DFT results

α-cristobalite SiO₂(101) surface with 4.9 single silanol groups/nm², reaction O-Pd(acac)* + H2 → O-PdH* + Hacac (co-reactant's ligand exchange; following O-H* + Pd(acac)2 → O-Pd(acac)* + Hacac; the grafted Pd is bonded to one O and one OH of the surface), cell area 1.63 nm²; r2SCAN+rVV10; zero-point correction to the activation barrier (from the adsorbed state) 0.03 eV; zero-point correction to the transition-state energy (relative to the separated reactants) 0.09 eV; zero-point correction to the adsorption energy before reaction 0.06 eV; zero-point correction to the reaction energy (from the separated reactants to the separated products) 0.18 eV
clean Ta(110), etch step SF6(g) → F (on 2 Ta) + 4 F (each on 3 Ta) + SF (on 4 Ta) (SF6 breaking its S-F bond), 1.23 nm² supercell; r2SCAN+rVV10; zero-point correction to the activation barrier (from the adsorbed state) -0.07 eV; zero-point correction to the transition-state energy (relative to the separated reactants) -0.07 eV; zero-point correction to the adsorption energy before reaction 0 eV; zero-point correction to the reaction energy (from the separated reactants to the product) -0.20 eV